Simulation summary

Formula	Space group	Theory	Remark	Result	experiment
alpha-calcium fluoride	-	the RPA on formation and cohesion (on r2SCAN's orbitals)	-	RPA energy of formation ΔEf -4.19 eV/atom; E_coh (RPA) 5.20 eV/atom	formation enthalpy = -1228 kJ/mol (fluorite, 298.15 K), cohesive energy = 1549 kJ/mol (atomization energy of the solid, per formula unit)
rhombohedral La1 O6 Ra2 Ta1	R-3, #148	the RPA on formation and cohesion (on r2SCAN's orbitals)	-	RPA energy of formation ΔEf -3.29 eV/atom	-
trigonal C2 Ti3 Zr1	P-3m1, #164	the RPA on formation and cohesion (on r2SCAN's orbitals)	from hcp Zr and hcp Ti	RPA energy of formation ΔEf -0.63 eV/atom	-
monoclinic B2 O2 S1	Cm, #8	the RPA on formation and cohesion (on r2SCAN's orbitals)	-	RPA energy of formation ΔEf -1.85 eV/atom; E_coh (RPA) 5.61 eV/atom	-